Calculated properties

Compound	Symmetry	System	Method	Result
Fe₄C	I4/mmm, No. 139	-	r²SCAN	volumetric mass density 7.29 g/cm3; energy above the lowest-energy combination of other phases 150 meV per atom; energy of cohesion 5.11 eV/atom; Fermi-level density of states 0.67 per eV per atom
Ni6Ir	P-1	-	r²SCAN	mean atomic volume 11.2 A^3/atom
Ni2GeO4	Fd-3m	-	r2SCAN+U	noncollinear (NCL) energy gain ΔE vs. the lowest collinear (CL) state 0.6 meV per magnetic atom; energy gain of noncollinear order at fixed geometry 0.6 meV per magnetic atom; noncoplanar stabilization energy relative to the most stable coplanar or collinear spin configuration 0.0 meV per magnetic atom; stabilisation energy of the lowest-energy order found (collinear or non-collinear) with respect to the candidate's own magnetic order 1.2 meV per magnetic atom; angle between the nearest non-collinear spins 45 °; net magnetisation per magnetic atom with non-collinear spins allowed 0.00 μB
GeW₂O₇	C2/c, No. 15	-	r2SCAN+U+rVV10	formation enthalpy -2.02 eV/atom
Ti₃V₁₀O₁₆	P1, No. 1	-	r2SCAN+U	calculated band gap Eg 0.61 eV
RbLuPtTeO7	Ima2	-	PBEsol	volumetric mass density 8.20 g/cm3; energy above the lowest-energy combination of other phases 70 meV per atom
NiWSiO₆	P2, No. 3	-	r2SCAN+U	calculated band gap Eg 3.12 eV
YCrRu	Imma, No. 74	double counting: fixed, bands: r2scan, kelvin: 600	r2SCAN+DMFT at 600 K with a fixed double counting, paramagnetic	calculated paramagnetic-phase band gap from dynamical mean-field theory 0.0 eV; largest long-lived local moment along one axis in paramagnetic DMFT 1.70 μB; maximum instantaneous local moment along a single axis (DMFT) 2.70 μB
Na₂SiH₆	P3̄m1, No. 164	-	r²SCAN	mean atomic volume 9.4 A^3/atom
Ag₂HfVO₅	P3̄, No. 147	-	r2SCAN+U	mean atomic volume 15.7 A^3/atom
Mn3Si	Pm-3n	(110) surface	r²SCAN	surface energy 1.64 J m⁻²
CaMgCu₄	F4̄3m, No. 216	-	r²SCAN	bulk modulus B0 86 GPa